At the DFT (PBEsol) level, the band of the torsion of OH bonded to Si (one mode per cell) at the reacting site after the step O-H* + HfBr4 → O-HfBr3* + HBr on α-cristobalite SiO2(101) slab bearing 4.9 single silanols (≡Si-OH) per square nanometer of surface (cell area 1.6 nm²) (remark: not checked against measurements; the product may have lower forms; rough, from few k-points) shows an in-plane IR intensity per cell (x + y) of 99 km/mol.
According to r2SCAN+rVV10, the band of the symmetric B-H stretch of BH2 bonded to two Ge (one mode per cell) at the reacting site after the step BH3(g) + H* → BH2* + H2(g) (at a surface Ge atom next to Ge) on hydrogen-covered 2×1 silicon (001) surface (cell area 2.4 nm²) (remark: not checked against measurements; this method's intensities are noisy on Si and Ge, and weak ones by twofold or more; the product may have lower forms) has an out-of-plane IR intensity per cell of 22 km/mol.